Computed values

| crystal | space group | case | functional | result |
|---|---|---|---|---|
| rhombohedral Sb2Te3 | R-3m, No. 166 | chromium dopant on an antimony site | r2SCAN+rVV10 | d_min(Cr–Te), q = 0 2.78 angstrom; Cr displacement from the ideal lattice site, charge state 0 0.29 angstrom |
| rhombohedral GeTe | - | chromium dopant on a germanium site | HSE | d_min(Cr–Te), q = 0 2.80 angstrom; Cr displacement from the ideal lattice site, charge state 0 0.21 angstrom; d_min(Cr–Te), q = -1 2.88 angstrom; Cr displacement from the ideal lattice site, charge state -1 0.14 angstrom |